Relaxed structures from a DFT study of Cd on Ga's site at the perfect basal screw dislocation in GaN (P63mc)

They can include metastable forms and reference structures, such as a clean host or a free molecule. Learned potentials proposed many of the starting structures, and made any amorphous part.

The defect in the dipole's cell (CdGa287N288, charge -1), relaxed in r2SCAN:
576
Lattice="16.6421 -15.5336 1.5917 16.5744 15.5336 -1.592 0 0 12.7345" pbc="T T T"
N 23.266 7.444 -0.68
Ga 10.364 8.081 -0.63
N 12.205 7.447 -0.476
Ga 21.432 8.089 -0.511
N 21.432 10.045 -0.492
Ga 12.21 10.66 -0.49
N 21.423 4.879 -0.401
Ga 12.219 5.498 -0.417
N 17.735 7.458 -0.405
Ga 15.896 8.09 -0.398
N 15.899 10.038 -0.402
Ga 17.737 10.679 -0.396
N 15.901 4.864 -0.312
Ga 17.738 5.508 -0.32
N 17.736 12.629 -0.323
Ga 15.895 13.265 -0.301
N 12.202 2.261 -0.182
Ga 21.396 2.927 -0.241
N 17.715 2.275 -0.127
Ga 15.887 2.915 -0.141
N 15.925 -0.317 0.14
Ga 17.754 0.328 0.117
N 21.442 -0.32 0.206
Ga 12.239 0.315 0.183
N 3.867 2.274 0.206
Ga 29.766 2.902 0.175
N 17.768 -2.903 0.325
Ga 15.93 -2.267 0.3
Ga 23.255 0.359 0.276
N 12.245 -2.917 0.391
Ga 21.464 -2.268 0.417
N 10.429 -0.325 0.379
Ga 10.412 -2.271 0.535
N 23.298 -2.897 0.624
N 25.871 2.126 0.591
Ga 7.61 2.901 0.559
N 7.614 4.85 0.608
N 10.404 -5.498 0.658
Ga 23.31 -4.848 0.651
Ga 26.04 5.526 0.658
N 27.011 -5.505 0.934
Ga 6.697 -4.844 0.942
N 9.431 7.439 0.949
Ga 24.192 8.096 0.895
N 6.688 -2.888 0.967
N 24.207 4.859 1.002
Ga 9.444 5.488 0.963
Ga 27.025 -2.28 1.05
Ga 24.176 2.892 1.09
N 20.498 7.463 1.096
Ga 13.134 8.084 1.124
N 13.138 10.028 1.109
Ga 20.503 10.679 1.115
N 28.857 -2.936 1.202
Ga 4.852 -2.27 1.175
N 27.052 -0.353 1.198
N 9.393 2.246 1.243
N 13.145 4.857 1.199
Ga 20.501 5.512 1.194
N 14.974 7.45 1.194
Ga 18.66 8.095 1.18
N 18.662 10.045 1.187
Ga 14.973 10.675 1.19
Ga 6.645 0.348 1.318
N 18.66 4.872 1.278
Ga 14.981 5.501 1.267
N 14.975 12.622 1.276
Ga 18.658 13.267 1.277
N 4.839 -0.319 1.39
Ga 28.85 0.315 1.4
N 20.464 2.277 1.399
Ga 13.133 2.911 1.4
Ga 18.644 2.921 1.44
N 32.544 -0.322 1.454
Ga 1.15 0.328 1.48
N 14.964 2.27 1.466
N 15.039 -13.266 1.733
Ga 18.684 -12.613 1.749
N 18.683 -0.315 1.733
Ga 14.998 0.322 1.714
N 13.174 -0.323 1.79
Ga 20.512 0.34 1.751
N 28.81 2.265 1.762
Ga 4.797 2.925 1.837
N 18.703 -10.662 1.909
Ga 15.018 -10.033 1.919
N 15.009 -2.906 1.908
Ga 18.693 -2.265 1.908
N 13.19 -10.676 1.987
Ga 20.537 -10.022 1.996
N 15.015 -8.078 1.994
Ga 18.697 -7.439 2.007
N 18.7 -5.488 1.998
Ga 15.011 -4.856 1.995
N 20.529 -2.903 2.009
Ga 13.17 -2.273 1.956
N 24.28 -0.318 2.021
Ga 9.445 0.317 1.962
N 6.593 2.241 2.023
Ga 26.97 2.911 1.974
N 20.537 -8.074 2.093
Ga 13.174 -7.438 2.065
N 13.175 -5.488 2.081
Ga 20.54 -4.854 2.07
N 9.462 -2.905 2.168
Ga 24.247 -2.254 2.228
N 26.993 4.861 2.2
Ga 6.665 5.488 2.19
N 9.45 -8.049 2.262
Ga 24.236 -7.45 2.298
N 24.241 -5.498 2.265
Ga 9.471 -4.86 2.261
N 7.627 -5.481 2.514
Ga 26.079 -4.858 2.513
Ga 7.64 -2.258 2.549
N 23.261 7.45 2.51
N 26.068 -2.914 2.6
N 10.388 4.848 2.595
Ga 23.268 5.491 2.599
Ga 10.365 8.082 2.554
N 12.205 7.446 2.708
Ga 21.428 8.092 2.675
N 21.432 10.047 2.692
Ga 12.208 10.671 2.692
N 3.922 -2.901 2.767
Ga 29.777 -2.271 2.815
N 7.687 -0.312 2.759
Ga 26.045 0.355 2.759
N 23.178 2.244 2.801
Ga 10.377 2.905 2.833
N 21.422 4.879 2.788
Ga 12.219 5.498 2.766
N 17.735 7.458 2.779
Ga 15.896 8.091 2.786
N 15.899 10.04 2.781
Ga 17.737 10.68 2.787
N 15.903 4.864 2.872
Ga 17.74 5.508 2.864
N 17.734 12.63 2.86
Ga 15.894 13.267 2.882
N 2.081 -0.317 3.046
N 29.789 -0.324 2.981
Ga 3.903 0.339 3.031
N 12.202 2.261 3.001
Ga 15.891 2.914 3.042
Ga 21.394 2.926 2.959
Ga 31.609 0.322 3.06
N 17.721 2.275 3.055
N 17.774 -13.26 3.323
Ga 15.942 -12.618 3.33
N 15.926 -0.317 3.323
Ga 17.756 0.329 3.3
N 21.44 -0.322 3.392
Ga 12.239 0.315 3.366
N 3.869 2.274 3.391
Ga 29.747 2.913 3.361
N 15.947 -10.667 3.498
Ga 17.778 -10.024 3.507
N 17.768 -2.903 3.507
Ga 15.93 -2.267 3.484
Ga 23.253 0.348 3.471
N 21.466 -10.659 3.589
Ga 12.25 -10.036 3.598
N 17.777 -8.074 3.592
Ga 15.935 -7.442 3.584
N 15.937 -5.491 3.588
Ga 17.774 -4.853 3.581
N 12.246 -2.913 3.575
Ga 21.462 -2.27 3.601
N 10.429 -0.324 3.563
N 25.996 2.259 3.576
N 12.24 -8.079 3.66
Ga 21.467 -7.443 3.699
N 21.47 -5.492 3.678
Ga 12.245 -4.861 3.676
Ga 10.411 -2.27 3.718
Ga 7.612 2.902 3.742
Ga 10.398 -7.439 3.826
N 10.406 -5.486 3.846
Ga 23.309 -4.849 3.834
N 23.296 -2.899 3.807
N 7.615 4.851 3.792
Ga 26.05 5.492 3.828
N 23.303 -8.094 3.869
N 27.012 -5.504 4.117
Ga 6.698 -4.846 4.128
Ga 9.444 5.488 4.146
N 9.431 7.439 4.132
Ga 24.2 8.085 4.078
N 6.689 -2.89 4.152
Ga 27.016 -2.257 4.227
N 24.217 4.857 4.182
Ga 24.222 2.9 4.257
N 20.496 7.462 4.282
Ga 13.133 8.086 4.306
N 13.136 10.032 4.289
Ga 20.503 10.679 4.3
N 28.85 -2.919 4.38
Ga 4.853 -2.271 4.359
N 27.033 -0.318 4.361
N 9.393 2.247 4.427
N 13.145 4.858 4.382
Ga 14.98 5.502 4.449
Ga 20.501 5.512 4.381
N 14.972 7.452 4.376
Ga 18.659 8.095 4.364
N 18.662 10.045 4.371
Ga 14.973 10.676 4.373
Ga 6.646 0.349 4.501
N 18.66 4.872 4.463
N 14.973 12.623 4.458
Ga 18.658 13.268 4.46
N 4.84 -0.32 4.574
N 32.54 -0.318 4.635
Ga 28.843 0.321 4.582
N 14.964 2.27 4.646
N 20.463 2.275 4.59
Ga 13.133 2.911 4.583
Ga 18.644 2.921 4.627
Ga 1.149 0.328 4.662
N 15.011 -13.262 4.901
Ga 18.688 -12.612 4.934
N 18.681 -0.316 4.917
Ga 14.999 0.322 4.897
Ga 20.508 0.339 4.936
N 28.827 2.267 4.946
N 13.174 -0.322 4.974
Ga 4.801 2.926 5.02
N 18.704 -10.661 5.093
Ga 15.017 -10.03 5.1
N 15.008 -2.908 5.091
Ga 13.171 -2.271 5.14
Ga 18.692 -2.266 5.091
Ga 9.445 0.318 5.146
Ga 26.997 2.915 5.127
N 13.185 -10.67 5.167
Ga 20.538 -10.022 5.18
N 15.012 -8.078 5.175
Ga 13.169 -7.448 5.244
Ga 18.698 -7.438 5.191
N 18.699 -5.489 5.182
Ga 15.01 -4.859 5.177
N 20.528 -2.904 5.193
N 24.284 -0.315 5.2
N 6.595 2.241 5.207
N 20.537 -8.074 5.276
N 13.174 -5.496 5.261
Ga 20.54 -4.855 5.253
N 9.462 -8.084 5.429
N 24.243 -5.499 5.447
Ga 9.471 -4.854 5.448
N 9.461 -2.902 5.353
Ga 24.246 -2.255 5.408
N 27.004 4.862 5.376
Ga 6.666 5.488 5.374
Ga 24.237 -7.451 5.481
N 7.632 -5.49 5.697
Ga 26.08 -4.855 5.694
Ga 7.639 -2.256 5.733
N 23.266 7.442 5.692
Ga 10.364 8.083 5.738
N 26.069 -2.909 5.779
N 10.388 4.848 5.779
Ga 23.276 5.481 5.787
N 7.687 -0.311 5.943
Ga 12.218 5.499 5.949
N 12.205 7.448 5.891
Ga 21.432 8.09 5.858
N 21.434 10.045 5.875
Ga 12.208 10.668 5.875
N 3.921 -2.901 5.951
Ga 29.774 -2.269 5.998
Ga 26.056 0.334 5.96
N 23.205 2.243 5.978
Ga 10.377 2.906 6.016
N 21.428 4.875 5.971
Ga 17.737 5.509 6.047
N 17.733 7.458 5.962
Ga 15.895 8.091 5.968
N 15.898 10.039 5.963
Ga 17.736 10.68 5.971
N 17.735 12.63 6.043
Ga 21.41 2.921 6.142
N 15.9 4.864 6.055
Ga 15.894 13.266 6.066
N 2.082 -0.316 6.227
N 29.783 -0.323 6.16
Ga 3.904 0.339 6.214
Ga 31.607 0.323 6.243
N 12.202 2.261 6.184
N 17.713 2.273 6.235
Ga 15.886 2.915 6.224
N 17.765 -13.259 6.5
Ga 15.931 -12.618 6.506
N 15.924 -0.318 6.506
Ga 17.754 0.328 6.483
N 21.439 -0.322 6.573
Ga 12.24 0.317 6.55
N 3.869 2.274 6.571
Ga 29.753 2.912 6.55
N 15.944 -10.667 6.679
Ga 17.777 -10.025 6.69
N 17.768 -2.903 6.691
Ga 15.929 -2.268 6.667
N 10.429 -0.324 6.747
Ga 23.253 0.343 6.654
N 26.017 2.245 6.676
N 21.468 -10.658 6.773
Ga 12.257 -10.032 6.787
N 12.243 -8.078 6.845
N 17.775 -8.074 6.775
Ga 15.933 -7.442 6.767
N 15.936 -5.491 6.77
Ga 17.774 -4.853 6.765
N 12.245 -2.917 6.758
Ga 21.461 -2.271 6.784
Ga 21.467 -7.444 6.883
N 21.469 -5.494 6.861
Ga 12.244 -4.866 6.858
Ga 10.413 -2.268 6.902
Ga 7.611 2.902 6.926
Ga 10.399 -7.452 7.004
N 10.405 -5.496 7.026
Ga 23.308 -4.854 7.016
N 23.293 -2.907 6.984
N 7.614 4.851 6.976
Ga 26.055 5.487 7.013
N 23.304 -8.093 7.053
N 27.01 -5.502 7.301
Ga 6.7 -4.849 7.311
N 6.689 -2.892 7.335
Ga 9.444 5.489 7.33
N 9.431 7.439 7.316
Ga 24.202 8.083 7.261
Ga 27.016 -2.269 7.413
N 24.225 4.842 7.367
Ga 4.853 -2.271 7.543
N 27.032 -0.334 7.55
Ga 24.248 2.877 7.458
N 20.495 7.462 7.462
Ga 13.132 8.086 7.49
Ga 18.658 8.095 7.547
N 13.136 10.032 7.473
Ga 20.503 10.678 7.483
N 28.852 -2.924 7.562
N 9.393 2.247 7.61
N 13.144 4.858 7.565
N 18.657 4.873 7.644
Ga 14.979 5.502 7.633
Ga 20.498 5.511 7.561
N 14.972 7.452 7.56
N 18.661 10.045 7.554
Ga 14.974 10.673 7.557
N 14.977 12.619 7.641
Ga 18.657 13.267 7.643
Ga 6.645 0.349 7.685
N 4.839 -0.32 7.758
N 32.542 -0.32 7.814
Ga 1.151 0.329 7.844
Ga 28.843 0.316 7.771
N 14.963 2.27 7.83
N 20.448 2.272 7.759
Ga 13.132 2.911 7.767
Ga 18.635 2.921 7.803
N 15.015 -13.262 8.081
Ga 18.689 -12.611 8.111
N 18.679 -0.317 8.1
Ga 14.998 0.321 8.081
Ga 20.507 0.338 8.118
N 28.831 2.261 8.126
N 13.174 -0.323 8.157
Ga 4.797 2.925 8.204
N 18.704 -10.66 8.275
Ga 15.018 -10.029 8.286
N 15.008 -2.908 8.275
Ga 13.17 -2.272 8.323
Ga 18.692 -2.266 8.275
Ga 9.445 0.318 8.33
Ga 26.998 2.901 8.282
N 13.188 -10.67 8.354
Ga 20.538 -10.021 8.363
N 15.013 -8.076 8.359
Ga 13.169 -7.447 8.43
Ga 18.698 -7.438 8.373
N 13.174 -5.495 8.443
N 18.699 -5.489 8.365
Ga 15.011 -4.858 8.361
Ga 20.54 -4.855 8.437
N 20.528 -2.906 8.376
N 24.258 -0.339 8.37
N 6.593 2.242 8.39
N 20.537 -8.074 8.46
N 9.462 -2.903 8.535
N 9.464 -8.088 8.608
N 24.242 -5.497 8.632
Ga 9.471 -4.855 8.629
Ga 24.237 -2.267 8.589
N 27.003 4.852 8.562
Ga 6.665 5.488 8.557
Ga 24.237 -7.449 8.666
N 7.633 -5.492 8.88
Ga 26.08 -4.854 8.88
Ga 7.639 -2.256 8.916
N 23.262 7.442 8.871
Ga 10.365 8.082 8.921
N 26.068 -2.907 8.968
N 10.388 4.848 8.963
Ga 23.272 5.481 8.961
Ga 21.429 8.089 9.039
N 3.921 -2.902 9.134
N 7.687 -0.311 9.126
Ga 26.029 0.309 9.132
N 23.136 2.228 9.138
Ga 12.218 5.498 9.133
N 12.205 7.447 9.075
N 17.735 7.458 9.146
N 15.899 10.037 9.147
N 21.433 10.045 9.058
Ga 12.207 10.671 9.059
Ga 29.779 -2.277 9.18
Ga 10.377 2.906 9.2
N 15.9 4.864 9.238
N 21.42 4.878 9.152
Ga 17.737 5.508 9.23
Ga 15.896 8.09 9.152
Ga 17.736 10.68 9.154
N 17.735 12.63 9.227
Ga 15.893 13.266 9.25
N 29.794 -0.34 9.334
Ga 21.371 2.925 9.318
N 2.079 -0.317 9.412
Ga 3.902 0.339 9.398
Ga 31.611 0.325 9.423
N 12.202 2.261 9.368
N 17.714 2.274 9.419
Ga 15.886 2.915 9.408
N 17.777 -13.259 9.679
Ga 15.947 -12.615 9.681
N 15.924 -0.318 9.69
Ga 12.239 0.315 9.734
Ga 17.754 0.328 9.667
N 25.856 2.183 9.658
Ga 29.782 2.909 9.729
N 21.432 -0.326 9.759
Ga 23.244 0.347 9.823
N 3.867 2.274 9.756
N 15.947 -10.664 9.861
Ga 17.778 -10.023 9.874
Ga 17.774 -4.853 9.949
N 12.246 -2.913 9.941
N 17.768 -2.903 9.875
Ga 15.93 -2.267 9.851
N 10.429 -0.324 9.93
N 21.466 -10.658 9.956
Ga 12.255 -10.034 9.977
N 12.242 -8.077 10.028
N 17.777 -8.073 9.958
Ga 15.935 -7.441 9.951
N 15.937 -5.49 9.954
N 21.469 -5.493 10.046
Ga 12.246 -4.861 10.04
Ga 21.459 -2.272 9.969
Ga 21.467 -7.443 10.067
Ga 10.412 -2.27 10.086
Ga 7.61 2.901 10.11
N 23.304 -8.093 10.236
Ga 10.4 -7.442 10.182
N 10.407 -5.488 10.205
Ga 23.308 -4.85 10.203
N 23.294 -2.901 10.177
N 7.614 4.85 10.159
Ga 26.053 5.516 10.199
Ga 24.196 8.092 10.44
N 27.011 -5.504 10.484
Ga 6.698 -4.847 10.493
N 6.689 -2.891 10.517
N 24.221 4.845 10.538
Ga 9.444 5.488 10.514
N 9.431 7.439 10.499
Ga 27.018 -2.25 10.603
Ga 24.208 2.89 10.567
N 20.496 7.463 10.646
N 28.852 -2.92 10.748
Ga 4.852 -2.271 10.726
N 27.037 -0.306 10.747
N 13.145 4.857 10.749
Ga 20.498 5.513 10.745
N 14.973 7.451 10.744
Ga 13.133 8.085 10.673
Ga 18.659 8.095 10.731
N 13.137 10.03 10.656
N 18.661 10.045 10.737
Ga 14.975 10.671 10.741
Ga 20.503 10.678 10.666
N 9.393 2.247 10.794
N 18.657 4.873 10.828
Ga 14.98 5.502 10.817
N 14.98 12.616 10.826
Ga 18.657 13.267 10.827
N 4.839 -0.32 10.941
Ga 6.645 0.349 10.869
N 32.538 -0.319 11.002
Ga 1.148 0.328 11.03
Ga 28.875 0.305 10.953
N 14.964 2.27 11.015
N 20.445 2.274 10.951
Ga 13.133 2.911 10.951
Ga 18.633 2.922 10.992
N 15.048 -13.262 11.247
Ga 18.685 -12.613 11.298
N 13.174 -0.323 11.341
N 18.678 -0.317 11.285
Ga 14.998 0.321 11.265
Ga 20.506 0.339 11.303
N 29.007 2.19 11.294
Ga 4.797 2.925 11.388
N 13.187 -10.667 11.541
N 18.703 -10.661 11.459
Ga 15.017 -10.03 11.47
Ga 20.537 -10.022 11.547
N 15.016 -8.076 11.541
N 18.699 -5.488 11.55
Ga 15.012 -4.856 11.544
N 15.009 -2.906 11.458
Ga 13.17 -2.273 11.508
Ga 18.692 -2.266 11.459
Ga 9.445 0.317 11.513
Cd 26.956 2.887 11.499
N 20.537 -8.074 11.644
Ga 13.174 -7.438 11.611
Ga 18.697 -7.438 11.558
N 13.175 -5.488 11.624
Ga 20.539 -4.854 11.622
N 20.527 -2.904 11.562
N 24.286 -0.314 11.566
N 6.592 2.241 11.574
N 9.462 -2.905 11.719
Ga 6.665 5.488 11.741
N 9.454 -8.056 11.777
Ga 24.237 -7.45 11.85
N 24.242 -5.498 11.816
Ga 9.472 -4.86 11.815
Ga 24.247 -2.253 11.776
N 26.988 5.059 11.78
N 7.628 -5.484 12.064
Ga 26.08 -4.855 12.061
N 26.071 -2.91 12.149
Ga 7.64 -2.257 12.099
N 10.388 4.848 12.146
Ga 23.276 5.48 12.147
N 3.921 -2.902 12.318
N 7.687 -0.312 12.309
N 23.182 2.247 12.317
Ga 29.78 -2.283 12.373
Ga 26.047 0.324 12.375
Ga 10.377 2.905 12.384
N 29.797 -0.352 12.546
N 2.08 -0.317 12.596
Ga 3.902 0.339 12.582
Ga 31.608 0.322 12.615
N 17.77 -13.26 12.869
Ga 15.933 -12.623 12.875
N 15.945 -10.669 13.047
N 21.466 -10.658 13.14
Ga 17.776 -10.026 13.058
N 17.776 -8.075 13.143
Ga 15.933 -7.442 13.135
N 15.936 -5.49 13.139
Ga 17.774 -4.853 13.133
Ga 12.254 -10.008 13.165
N 12.259 -8.049 13.211
N 21.47 -5.492 13.229
Ga 12.243 -4.869 13.226
Ga 21.467 -7.443 13.25
N 23.304 -8.093 13.42
Ga 10.398 -7.465 13.371
